Calculated properties

crystal  system  theory  remark  result
a-InGaZnO4 obtained at a quenching rate of 270 K ps⁻¹  O atom (of those within 4 Å) whose 1s level changes most at an O vacancy (charge +2)  r²SCAN  such values missed their lab check; a learned potential made the glass; some sites aren't minima in HSE06; some sites include a lasting rearrangement of the glass  average magnitude of C_Q = e²qQ/h for ¹⁷O over the 6 sites with a bonding environment of 1 In and 2 Ga 5.57 MHz; size of the quadrupole coupling C_Q of ¹⁷O (mean over the 5 sites where it's bonded to 1 In, 1 Ga and 2 Zn) 3.04 MHz
α-quartz SiO2  Cr-for-Si substitution, net spin moment: 1 μB for charge +1, 2 μB for charge 0  HISS  such barriers missed their lab check, and real ones can be far lower  ΔEb for hole capture, q = 0 (classical, from potential energy curves along the configuration coordinate) 0.07 eV; Eb (Marcus), hole capture, q = 0 0.05 eV